Q: What does HSE06 hybrid DFT give for OsSbSe (001) (space group P21/c, no. 14) (thickness t = 8.9 Å)?
A: The calculated VBM–CBM gap is 0.00 eV.

Task: estimate the PBEsol+D3(BJ) result for a sheet of Janus SnSSe (space group P3m1) (1 layer) (remark: doubtful).
Answer: ionization potential 5.90 eV

Task: estimate the GGA-PBEsol result for Ge substituting for P in Na4HgP2 (space group R-3m) (1 in 8) (remark: doubtful: the moment doesn't fit the electron count, so bands are partly filled on this k-mesh).
Answer: calculated maximum gap around the Fermi energy 0.512 eV and calculated energy separation between the highest filled and lowest empty states 0.000 eV

Q: What does GGA-PBE give for nitrogen on the carbon site in Si3C (space group P3m1, no. 156) (1 in every 9 substituted)?
A: The near-Fermi-level density of states (DOS, window half-width ≈ 0.4 eV) is 0.206 states/eV per atom.

Task: estimate the WC result for CoAg (space group R-3m) (remark: doubtful: it includes the strain energy of another functional's geometry).
Answer: E_f 0.49 eV per atom

Q: What does GGA-PBE give for ScAlN2 (space group C2/m)?
A: The static dielectric constant ε0 is 50.8.

Task: estimate the PET-MAD-S 1.6 (machine-learned potential) result for a neutral hafnium vacancy (14-fold site) in hafnium zinc nitride (Hf3ZnN) (space group Cmcm, no. 63) (supercell size: 30 atoms, reference: pure elements).
Answer: formation energy 3.18 eV

Q: What does PET-OMat-S (machine-learned potential) give for a (110) slab of Ni-Cu compound NiCu3 (space group Pmmm, no. 47) (thickness t = 8.3 Å)?
A: The γ_surf is 1.58 J/m2.

Q: What does r2SCAN meta-GGA give for the (10-10) surface of C14 Laves phase CaLi2 (space group P63/mmc) (5.3 Å film)?
A: The near-Fermi-level density of states (DOS, window half-width ≈ 0.2 eV) is 0.735 states/eV per atom.

Q: What does r2SCAN meta-GGA give for the (010) surface of CoNiGe2 (space group Pmn21) (21.3 Å film)?
A: The E_vac − EF is 4.76 eV.

Task: estimate the HSE06@PBE result for a sheet of Sb4SSe3Te2 (space group Cm) (2 layers) (remark: doubtful).
Answer: ionization potential 5.81 eV

Q: What does GGA-PBE give for a slab model of the (001) surface of iridium oxide (IrO2) (thickness of about 10 Å, with substitution of the outermost Ir by Ge)?
A: The calculated VBM–CBM gap is 0.00 eV.